Computed values

We ran DFT (r2SCAN) on rubidium telluride (space group P6₃/mmc) and found that its magnetic moment per atom is 0.00 μB/atom.